First-principles data

PET-MAD-S 1.6 (machine-learned potential) run on Ba3Mg2Cu2P4 in P-3m1 finished: cell volume per atom = 24.1 Å³ per atom
SG4 run on AcLaTl2SeS3 in Pm finished: cell volume per atom = 29.6 Å³ per atom